Simulation summary

- O vacancy near the interface of m-HfO₂(001) on a-SiO₂, d = 3.4 Å from interface 1 into the monoclinic HfO₂ layer, site with 3 Hf nearest neighbours: r²SCAN (remark: one site in one model; the defect moves or rebonds away from this site; the same calculation in HSE06 missed its lab check) Et − EV (+2/0, m-HfO₂) 3.67 eV